Calculated properties

At the DFT-HSE06 level, W2GaC [P6_3/mmc, No. 194] (under 4.5 GPa pressure) shows a density of states within about 0.2 eV of the Fermi energy of 0.405 states/eV per atom.
According to DFT-PBEsol, Nb7Pt [I4/mmm] has a density of states within about 0.2 eV of the Fermi energy of 0.792 states/eV per atom, a G_Hill of 70.01 GPa, a polycrystalline Young's modulus (Hill) of 188.3 GPa, an elastic tensor component C11 of 286.8 GPa, an elastic tensor component C12 of 171.9 GPa and an elastic tensor component C13 of 147.8 GPa.
According to DFT-r2SCAN, Na3CdF6 [R3, No. 146] has a min. optical phonon freq. at Γ (imag. as negative) of 126.0 1/cm.
At the DFT-r2SCAN level, LaYSc2Au4Si4 [C2/m, No. 12] shows a volume per atom of 20.0 Å3/atom.
At the SevenNet-l3i5 (machine-learned potential) level, Mg2Zn2S3Te [R3m, No. 160] ((0001)-plane biaxial strain: +1.5%, cell clamped out of plane) (remark: without LO-TO splitting) shows a highest phonon wavenumber at q = 0 (without LO–TO splitting) of 342 1/cm.
At the MACE-MPA-0 (machine-learned potential) level, Ti3Te [Cmcm, No. 63] shows a ΔHf of -0.32 eV atom⁻¹.
At the AM05 level, Ca2Pd2Ru2SiGe3 [C2, No. 5] (remark: doubtful: it includes the strain energy of another functional's geometry) shows a ΔHf of -0.66 eV atom⁻¹.
At the DFT-r2SCAN level, MnCo3Ga4 [P4/mmm, No. 123] (remark: doubtful: the cells may be in different spin or electronic states, so their differences needn't come from the stated change) shows an a-axis lattice constant of 2.851 Å, a theoretical density of 8.680 g/cm^3, an average nearest-neighbour interatomic distance of 2.492 Å, a distance from gallium to the closest atom in its first coordination shell of 2.467 Å and a distance from gallium to the furthest atom in its first coordination sphere of 2.851 Å.